Crystal & Symmetry & System & Functional & Film n at 600 nm & k (film, λ = 600 nm) \\
\hline
chalcopyrite GaCuTe$_{2}$ & I-42d & gap: HSE06, wavelength: 600, pitch: 270, height: 300 & r2SCAN with the gap of HSE06, with independent particles & 4.07 & 0.38 \\